Simulation summary

We ran r2SCAN on Co3CuAg4 (space group P4/mmm) and found that its ΔHf is 0.4 eV/atom.
When Rb4Te3Se (space group Pm) (-1.5% equibiaxial strain in (001)) is calculated with PBEsol, the calculated minimum vertical band gap is 0.882 eV.
When LaAgSb (space group P63/mmc) (on the lattice of LaCuSb) is calculated with r2SCAN, the mean density of states in a window of roughly ±0.4 eV centred on EF is 0.164 states/eV per atom.
When VHfTaO6 (space group P42nm) is calculated with PBEsol, the volume per atom is 11 Å³ per atom.
When a free-standing 2D crystal of cadmium(II) iodide is calculated with LDA, the directionally averaged hole effective mass (harmonic mean) is 0.606 m₀.
When TiSiGe (space group Amm2) (+0.75% biaxial strain in the (010) plane) is calculated with PBEsol, the volume per atom is 15 Å³ per atom.
When Ta3Zr2CN4 (space group P3m1) is calculated with PBEsol, the mean density of states in a window of roughly ±0.2 eV centred on EF is 0.512 states/eV per atom, the shear modulus (VRH average) is 176.4 GPa, the polycrystalline Young's modulus (Hill) is 440.9 GPa, the C11 is 543.5 GPa, the C12 is 176.0 GPa and the C13 is 115.1 GPa.
We ran r2SCAN on BaCaZr2O6 (space group P4/mmm) and found that its ΔHf is -3.5 eV/atom.